At the DFT-PBEsol level, a neutral O vacancy (site 2 of 3) in KLaFe2O6 in P4/mmm (40-atom cell, from the pure elements) (remark: doubtful) shows a defect formation energy of 1.95 eV. At the DFT-r2SCAN level, a (100)-oriented surface of HfTa₂Ge₂ in P4/mbm, tetragonal (d_slab = 6.9 Å) shows a density of states within about 0.2 eV of the Fermi level of 0.810 states/eV per atom. According to rMS-RPBEl, PdCu₂Au₂ in C2/m, monoclinic (remark: doubtful: it includes the strain energy of another functional's geometry) has an energy of mixing from PdCu4 and PdAu4 in the I4/m structure of -31.79 meV/atom. At the DFT-HSE06 level, a (112̄0)-oriented surface of KMg₂Cd₂As₃ in R3̄m, rhombohedral (d_slab = 6.6 Å) shows a calculated band gap of 1.30 eV. At the r2SCAN+D3(BJ) level, a Sn-for-Bi substitution (Sn_{Bi}) (next to 3 Se and 3 Te) in BiSbSeTe₂ in Cm, monoclinic (1/6 substitution) (remark: doubtful: the moment doesn't fit the electron count, so bands are partly filled on this k-mesh) shows a net spin moment of the cell of 0.780 μB and a largest spin moment on one atom of 0.116 μB. According to mBEEF, a S-for-Te substitution (S_{Te}) (site 2 of 2) in Cd₂Hg₂SeTe₃ in Amm2, orthorhombic (1/12 substitution) has a calculated gap between filled and empty levels of 0.063 eV. At the DFT-PBEsol level, a (110)-oriented surface of HfTa₃WC₅ in I4mm, tetragonal (d_slab = 4.5 Å) shows a surface energy of 1.87 J/m². According to PET-MAD-S 1.6 (machine-learned potential), SrRhO₆At in P312, trigonal (remark: without LO-TO splitting) has a top optical phonon of 619 cm⁻¹. According to HISS+SOC, ZrSnO4 in I-4m2 has a calculated smallest direct gap of 6.348 eV. At the WC level, a (112̄0)-oriented surface of TaNiCu in P6̄m2, hexagonal (d_slab = 4.1 Å) shows a density of states within about 0.2 eV of the Fermi level of 1.017 states/eV per atom. According to rev-vdW-DF2, the (010) surface of Bi3SeS3 in P21/m (7.7 Å film) has an electron affinity of 4.21 eV. At the DFT-r2SCAN level, iron tetraboride in P6₃/mmc, hexagonal shows a density of states within about 0.4 eV of the Fermi level of 0.267 states/eV per atom and a spin polarisation near the Fermi level of -21.49 %. At the DFT-r2SCAN level, a (110)-oriented surface of CrRu₂Zn in P4/mmm, tetragonal (d_slab = 4.1 Å) shows a surface energy of 2.42 J/m². According to r2SCAN+rVV10, a sheet of HgI2 in I41/amd (2 layers) has an ionization potential of 6.49 eV. At the DFT-r2SCAN level, a Cu-for-Si substitution (Cu_{Si}) (site 2 of 2) in kyanite (Al₂SiO₅) in P1̄, triclinic (1/8 substitution) (remark: doubtful: the cell isn't fully relaxed) shows a net spin moment of the cell of 3 μB and a largest spin moment on one atom of 1.093 μB. According to DFT-HSE06, a Sr-for-Rb substitution (Sr_{Rb}) in RbBaBr₃ in Pmmn, orthorhombic (1/6 substitution) has a calculated widest gap near the Fermi level of 4.275 eV, a calculated gap between filled and empty levels of 0.639 eV, a net spin moment of the cell of 1 μB and a largest spin moment on one atom of 0.053 μB.